Compound	Symmetry	System	Method	Remark	Result	measured
10H-SiC	P3m1	-1% uniaxial strain along [0001]	r2SCAN	-	lattice constant a 3.081 Å; lattice constant c 24.93 Å; density 3.249 g/cm³; mean distance to the nearest neighbour 1.877 Å; shortest distance from Si to its first shell of neighbours 1.875 Å; longest distance from Si to its first shell of neighbours 1.884 Å	unstrained SiC (10H, P3m1): a = 3.08, c = 25.18 Å; unstrained SiC (phase not stated): density = 3.2 g/cm³ (fiber)
Na2MoF5	P4/mmm	-	PBEsol	not the ground state	largest spin moment on one atom 1.823 μB	-